DFT results

formula, system, method, remark, result
α-cristobalite SiO2(101) with 4.9 single silanols per nm², "reaction O-BCl2* + H2 → O-BHCl* + HCl (co-reactant's ligand exchange; following O-H* + BCl3 → O-BCl2* + HCl; the grafted B is bonded to one O of the surface), 1.63 nm² cell", HSE06-D3(BJ)//r2SCAN+rVV10, r2SCAN+rVV10 missed its lab check on barriers, "activation barrier (from the adsorbed state) 1.57 eV; transition-state energy (relative to the separated reactants) 1.48 eV; reverse barrier (from the adsorbed products) 1.30 eV; overall barrier (largest rise from any state to a later one, desorption included) 1.57 eV"
bare p(2×2)-reconstructed Si(100) with tilted dimers, "reaction ZrCp(NMe2)3 → Zr(C5H5)(NMe2)2* + NMe2* (dissociative adsorption), computational cell spanning 1.18 nm^2", HSE06-D3(BJ)//r2SCAN+rVV10, r2SCAN+rVV10 missed its lab check on barriers; crowded by its periodic images, activation barrier (from the adsorbed state) 0.40 eV; transition-state energy (relative to the separated reactants) -3.43 eV; reverse barrier 0.89 eV